Calculated properties

Task: estimate the r2SCAN with hybrid band edges result for amorphous Si₀.₅Ti₀.₅O₁.₂₂N₀.₅₂ on top of GaN (remark: a learned potential made the glass; this method failed a lab check: barrier for electrons).
Answer: conduction band offset (CBO, barrier for electrons) 1.334 eV

Task: estimate the HSE06 hybrid DFT result for Ga-for-Si substitution at the graded interface of SiO₂ with (111)-oriented Si (1.95×10¹⁴ per cm²) (remark: includes band bending; an idealized interface; this method failed its lab check).
Answer: dopant-induced potential step at the SiO₂/Si interface (positive when SiO₂ bands rise relative to Si) 0.17 eV

Task: estimate the r2SCAN+rVV10 result for CrB₄(100) on AlO₂H(100) (remark: this method failed a lab check: work of separation).
Answer: interfacial work of separation 1.35 J m-2

Q: What does r2SCAN+rVV10 give for LaSe(100) on CdSnAs₂(100) (remark: this method failed a lab check: work of separation)?
A: The interfacial work of separation is 0.95 J m-2.

Q: What does r2SCAN+rVV10 with HSE06 band edges give for AgInSe₂(101) deposited on MgF₂(110)?
A: The ΔEv (AgInSe₂ relative to MgF₂) is 5.60 eV and the ΔEc (AgInSe₂ relative to MgF₂) is -3.15 eV.

Task: estimate the HSE06 + spin-orbit coupling result for an AlGaN (Al content 31.25%)/AlGaN (Al content 75%) heterostructure on AlN(0001).
Answer: ΔEc (Al₀.₇₅Ga₀.₂₅N relative to Al₀.₃₁₂₅Ga₀.₆₈₇₅N) 0.588 eV, computed Eg(Al₀.₃₁₂₅Ga₀.₆₈₇₅N) 3.965 eV and computed Eg(Al₀.₇₅Ga₀.₂₅N) 5.042 eV

Q: What does r2SCAN+rVV10 with HSE06 band edges give for Ir(111) on YAlO3(100) (orthorhombic perovskite structure)?
A: The Ec − EF at the interface is 3.80 eV.

Q: What does r2SCAN+rVV10 give for NiMnSb(111) on SrF₂(111) (remark: this method failed a lab check: work of separation)?
A: The interfacial work of separation is 1.15 J m-2.

Q: What does a dielectric-dependent hybrid + spin-orbit coupling give for SrGeO3/BiAlO3 on BiAlO3(001)?
A: The ΔEv (SrGeO₃ relative to BiAlO₃) is -1.011 eV, the computed Eg(SrGeO₃) is 2.668 eV and the computed Eg(BiAlO₃) is 2.973 eV.

Q: What does r2SCAN+rVV10 with HSE06 band edges give for Fd-3m La2Zr2O7(110) on Pnma NdScO3(100) (remark: 4f levels left out)?
A: The ΔEv (La₂Zr₂O₇ relative to NdScO₃) is 0.25 eV and the ΔEc (La₂Zr₂O₇ relative to NdScO₃) is -0.32 eV.

Task: estimate the r2SCAN+rVV10 with HSE06 band edges result for WSi₂(001) on PdSe₂(001) (remark: this method failed a lab check: a barrier's change between two metals on one substrate).
Answer: EF − Ev at the interface 0.35 eV

Task: estimate the r2SCAN with HSE06 band edges result for Gd on top of BP(110) (remark: this method failed a lab check: a barrier's change between two contacts on one III–V crystal; this method failed a lab check: a barrier's change between two nitrides or other such compounds on Si or Ge; 4f levels left out).
Answer: Ec − EF at the interface 1.46 eV and EF − Ev at the interface 0.49 eV